Task: estimate the ωB97M-V/SMD//B3LYP-D4 result for the first transition state in the aqueous cleavage of the Si-O bond of Si(CH3)(OH)2-OSiH3 (a cluster model of a low-k organosilicate) by water (helped by H2SO4) (3 further explicit waters, etchant at 1 mol/L, its parts already together, associative path; at this point: Si-O forms).
Answer: Si-O Wiberg bond order (bond to the leaving group) 0.60, IAO-derived charge of the silicon center 1.79 e, IAO atomic charge on the departing O atom -0.99 e and Si-O Wiberg bond order (forming bond) 0.20

Q: What does ωB97M-V//ωB97X-D3(BJ) give for the gas-phase reaction HfCpCl3 + Si(NH2)4 → Hf(NH2)CpCl2 + SiCl(NH2)3 (second reactant: a molecular model of an amino group; surface modeled: silicon nitride) (remark: not checked against measurements; the saddle lies below the separated products; another of the model's groups binds in the highest saddle, which may lie too low)?
A: The ΔH‡(298 K) relative to separated reactants on the singlet surface is -25.3 kJ mol⁻¹.

Q: What does harmonic transition-state theory on optB88-vdW//rev-vdW-DF2 give for *OSiO → *SiO + *O over Ru(10-15) (remark: the same calculation in rev-vdW-DF2 missed its lab check on barriers)?
A: The decadic logarithm of the forward rate coefficient in s⁻¹ at 200 °C is 1.2, the decadic logarithm of the forward rate coefficient in s⁻¹ at 300 °C is 3.3, the decadic logarithm of the forward rate coefficient in s⁻¹ at 400 °C is 4.8 and the log10(k_rev/s⁻¹) at 300 °C, per site at unit coverages is 0.9.

Task: estimate the DFT (r2SCAN) result for Lu6Ni2Ga in Immm (axes a < b < c).
Answer: a-axis length 9.065 Å, lattice parameter b 9.248 Å and cell parameter along the c axis 9.608 Å

Q: What does r2SCAN+rVV10 give for the band of the Ge-O stretch of OH bonded to Ge (4 modes per cell) on Ge(100)-(2×1) with 0.5 ML OH and 0.5 ML H (one of each on every dimer, OH all on one side of the row) (A_cell = 1.3 nm²) (remark: not checked against measurements; this method's intensities are noisy on Si and Ge, and weak ones by twofold or more)?
A: The per-cell infrared absorption intensity for light polarized normal to the surface is 100 km/mol.

Q: What does PBEsol on r2SCAN geometries give for one impact of a neutral 35 eV Ar atom on a-SiO2 with 1.4 free OH/nm² (incident along the normal, aimed at a point 0.1 Å from the highest Si atom, on a line that passes 1.28 Å from O at the top and 1.96 Å from H 0.1 Å above the top, slab at 0 K) (remark: not checked against measurements; a longer run might end differently; one trajectory, not a mean; a learned potential made the glass)?
A: The residual energy change ΔE (relaxed slab and departed species at rest minus unperturbed slab and free projectile) is 2.88 eV.

Task: estimate the rev-vdW-DF2//r2SCAN+rVV10 result for the reaction YCl3* → Y vacancy + YCl3(g) at a top Y atom (originally bonded to 3 O and 3 F) on fluorinated bixbyite Y2O3(111) with 3.1 F/nm² (A = 1.94 nm² per surface cell) (remark: not checked against measurements; a state may be metastable).
Answer: desorption energy of the volatile etch product 7.88 eV

Q: What does RPBE give for Ni in Fm-3m (in tension along [110], other stresses relaxed)?
A: The true stress in tension at 10% strain is 9.02 GPa and the true stress in tension at 12.5% strain is 7.67 GPa.

Q: What does RPBE//rev-vdW-DF2 give for the reaction CO2* → CO* + O* on Al/Ni-terminated NiAl(110) precovered with 4.3 CO per nm² (lateral cell area: 0.94 nm²) (remark: the saddle is mainly another motion than the bond's breaking)?
A: The activation energy of the reverse reaction from the separately adsorbed products is 1.38 eV and the transition-state energy relative to that on the clean surface, both referenced to the gas phase is -0.15 eV.

Task: estimate the scalar-relativistic r2SCAN result for an isolated neutral N–Rb atom pair (lowest state found, V(r)/(Z_1Z_2e²/4πε_0r)) (remark: not checked against measurements).
Answer: screening function φ(0.15 Å) 0.349, screening function φ(0.2 Å) 0.270, screening function φ(0.25 Å) 0.218, screening function φ(0.3 Å) 0.176, screening function φ(0.35 Å) 0.140 and screening function φ(0.4 Å) 0.113

Q: What does LAK on r2SCAN geometries give for an O atom (bonded to 3 In and 1 Zn; 3.87 Å from the defect) at interstitial H (charge -1; as H on metal; nearest metals In at 1.8 Å, In at 2.1 Å, Ga at 2.9 Å, In at 3.6 Å and In at 3.7 Å) in non-crystalline In–Ga–Zn oxide with [In]:[Ga]:[Zn] = 10:1:1 (remark: such values missed their lab check; a learned potential made the glass; usually not the lowest form at this charge)?
A: The C_Q (e²qQ/h) of ¹⁷O is 1.85 MHz.

Task: estimate the ωB97M-V//PBE0-D3(BJ) result for the gas-phase reaction AlMe3(PH3) → AlMe3 + PH3 (remark: this method missed its lab check).
Answer: bond dissociation enthalpy, ΔH_298 37.8 kJ mol⁻¹, reaction free energy at 298 K and 1 bar -5 kJ mol⁻¹, reaction free energy at 500 K and 1 bar -33 kJ mol⁻¹ and reaction free energy at 700 K and 1 bar -60 kJ mol⁻¹

Q: What does hybrid DFT (HSE06) give for Al,Gd-codoped polar orthorhombic (Pca2_1) HfO2 with Al on 3.12% and Gd on 3.12% of the cation sites and compensating vacancies on 1.56% of the O sites (stress-free, Hf30AlGdO63 SQS supercell, one configuration) (remark: not checked against measurements)?
A: The a-axis lattice parameter is 5.260 Å, the lattice constant b is 5.045 Å and the cell parameter c is 5.082 Å.

Task: estimate the r2SCAN ΔSCF on r2SCAN+rVV10 geometries result for a C atom (in C2H6N; bonded to 3 H and N; one of 2 alike) of the adsorbed product of the step Ti(NMe2)4 → Ti(NMe2)3* + NMe2* on clean W(110) (θ = 0.88 nm⁻²) (remark: not checked against measurements; the product may have lower forms).
Answer: Fermi-referenced C 1s BE plus the adsorbate-free surface's work function, minus the 1s BE of carbon bonded to 3 H and N in gas-phase TDMAT -0.63 eV, initial-state part of the C 1s shift (relative to C bonded to 3 H and N in gaseous Ti(NMe2)4, after adding the adsorbate-free surface's work function) 1.80 eV and final-state (screening) part of the C 1s shift (relative to C bonded to 3 H and N in gaseous Ti(NMe2)4, after adding the adsorbate-free surface's work function) -2.43 eV

Task: estimate the LAK + Landauer transport result for the asymmetric 40.5° grain boundary (5 -14 3)/(-5 -13 6) (Σ23) in bcc Mo (remark: the same calculation in r2SCAN missed its lab check).
Answer: specific resistance 0.974 fΩ m², electron reflection coefficient R (mean), (5 -14 3) side incidence 53.7 %, electron reflection coefficient R (mean), (-5 -13 6) side incidence 52.9 % and Landauer conductance per unit area 0.5474 ×10¹⁵ S/m²

Q: What does PBEsol ΔSCF on r2SCAN geometries give for Ga-site Sn complexed with O-site N (Sn_Ga–N_O) in β-Ga2O3 (charge 0, on the O site with 4 Ga at 1.87 to 2.07 Å and the Ga site with 6 O at 1.94 to 2.07 Å, atom: N with 3 Ga at 1.87 to 2.00 Å and 1 Sn at 2.06 Å, part of the defect) (remark: such values missed their lab check)?
A: The N 1s BE shift referenced to the nitrogen-on-oxygen defect with charge -1 is 0.71 eV.

Task: estimate the r2SCAN+rVV10 result for (001)-oriented polar orthorhombic Hf0.5Zr0.5O2 (space group Pca2_1) between short-circuited (110)-oriented tungsten electrodes (8 cation planes thick, ordered alloy, at -1% biaxial strain, bcc W strained to fit the film, abrupt single-domain model, polarization counted from cubic fluorite, at the interface that the polarization points toward) (remark: not checked against measurements).
Answer: number of contacts from film Hf to electrode W, normalized by interface area 15.5 per nm², minimum Hf(film)–W(electrode) interatomic distance d_min 2.85 Å and avg. contact length, film Hf to electrode W 3.29 Å

Task: estimate the DFT-PBEsol result for the Σ57 (871)[-111] symmetric tilt grain boundary in fcc Al (remark: the same calculation in r2SCAN missed its lab check; may depend on the cell's size).
Answer: interfacial energy of the grain boundary 0.388 J/m2

Task: estimate the HSE06 (partly with r2SCAN force constants) + T-matrix and Boltzmann transport result for interstitial As in zinc-blende BP in F-43m (charge -1, no free-carrier scattering, 1e20 defects/cm³) (remark: the same calculation in r2SCAN missed its lab check on dopants that give free carriers; from a small supercell, whose images affect the defect strongly).
Answer: lattice thermal conductivity reduction at 300 K 74 % and added lattice thermal resistivity Δ(1/κ_L) at 300 K 5.3 m K/kW

Q: What does rev-vdW-DF2 give for the reaction Mo(N(CH3)2)2* → Mo(CH3NCH2)(N(CH3)2)* + H* on Mo/N-terminated β-Mo2N(001) (remark: this method missed its lab check; the barrier may be too low, as DFT didn't follow the whole path)?
A: The activation barrier relative to the adsorbed reactant is 0.62 eV.

Q: What does DD-r2SCAN give for the O interstitial complexed with a C self-interstitial (O_i–C_i) in 4H-CSi in P6_3mc, hexagonal (global-minimum configuration found for each charge state) (remark: not checked against measurements)?
A: The trap level E_t − E_v (+2/+1) is 1.19 eV, the ∂(ε(+2/+1) − E_VBM)/∂P is 4 meV/GPa and the pressure coefficient of the depth of the (+2/+1) charge transition level below the conduction band edge is -1 meV/GPa.

Q: What does harmonic transition-state theory on optB88-vdW//rev-vdW-DF2 give for the reaction Rh(C2H4)2(Cp)* → Rh(cyclo[CCHCHCHCH])(C2H4)2* + H* on Rh(211) precovered with 15.7 H per nm² (1.78 nm² cell) (remark: the same calculation in rev-vdW-DF2 missed its lab check on clean surfaces' barriers; may be too fast, as any rise to the separated fragments isn't counted)?
A: The decadic logarithm of the forward rate coefficient in s⁻¹ at 200 °C is 8.6, the decadic logarithm of the forward rate coefficient in s⁻¹ at 300 °C is 9.4 and the decadic logarithm of the forward rate coefficient in s⁻¹ at 400 °C is 10.0.

Task: estimate the HISS result for an O vacancy close to the interface between Al2O3 and the cation-terminated (001) surface of In0.5Ga0.5As (5.8 Å into the amorphous Al2O3 from interface 1, the upper cation-terminated (001) face of In0.5Ga0.5As against Al2O3, total charge +2, reaction: H in the O vacancy + H on a nearby anion → the vacancy + H2) (remark: one path at one site in one model; not checked against measurements).
Answer: activation energy of the forward reaction 0.45 eV, activation energy of the reverse reaction 0.06 eV and ΔE = E_final − E_initial 0.40 eV

Task: estimate the r2SCAN+rVV10 result for wurtzite-structure AlN containing 4.17 at.% calcium and 4.17 at.% titanium relative to total cations (stress-free, Al44Ca2Ti2N48 SQS supercell, one configuration).
Answer: ε_11^S (static, ⊥ c) 8.30 and κ_33 (static, fixed strain) 10.05